Calculated properties

Q: What does r²SCAN+rVV10 give for a (010) slab of NiPtGe2 (P21/m) (7.3 Å film)?
A: The work function is 4.81 eV.